{"compound": "gaseous MoHCl", "system": "name: chlorohydridomolybdenum", "method": "binary-encounter-Bethe (BEB) theory on G0W0 levels//ωB97X-D3(BJ)", "remark": "not checked against measurements", "70 eV total electron ionisation (EI) cross-section [Å²]": 10.4, "100 eV total electron ionisation (EI) cross-section [Å²]": 9.83, "200 eV total electron ionisation (EI) cross-section [Å²]": 7.57, "500 eV total electron ionisation (EI) cross-section [Å²]": 4.36, "1000 eV total electron ionisation (EI) cross-section [Å²]": 2.62}
{"compound": "gaseous H2CS", "system": "name: thioformaldehyde", "method": "binary-encounter-Bethe (BEB) theory on G0W0 levels//ωB97X-D3(BJ)", "remark": "not checked against measurements", "70 eV total electron ionisation (EI) cross-section [Å²]": 6.61, "100 eV total electron ionisation (EI) cross-section [Å²]": 6.24, "200 eV total electron ionisation (EI) cross-section [Å²]": 4.73, "500 eV total electron ionisation (EI) cross-section [Å²]": 2.67, "1000 eV total electron ionisation (EI) cross-section [Å²]": 1.60}
{"compound": "gaseous PdI2", "system": "name: palladium diiodide", "method": "binary-encounter-Bethe (BEB) theory on G0W0 levels//ωB97X-D3(BJ)", "remark": "not checked against measurements", "70 eV total electron ionisation (EI) cross-section [Å²]": 17.1, "100 eV total electron ionisation (EI) cross-section [Å²]": 16.2, "200 eV total electron ionisation (EI) cross-section [Å²]": 12.5, "500 eV total electron ionisation (EI) cross-section [Å²]": 7.21, "1000 eV total electron ionisation (EI) cross-section [Å²]": 4.33}
{"compound": "gaseous InCl2(PH3)", "system": "name: dichloro(phosphine)indium", "method": "binary-encounter-Bethe (BEB) theory on G0W0 levels//ωB97X-D3(BJ)", "remark": "not checked against measurements", "70 eV total electron ionisation (EI) cross-section [Å²]": 16.6, "100 eV total electron ionisation (EI) cross-section [Å²]": 15.8, "200 eV total electron ionisation (EI) cross-section [Å²]": 12.2, "500 eV total electron ionisation (EI) cross-section [Å²]": 7.13, "1000 eV total electron ionisation (EI) cross-section [Å²]": 4.32}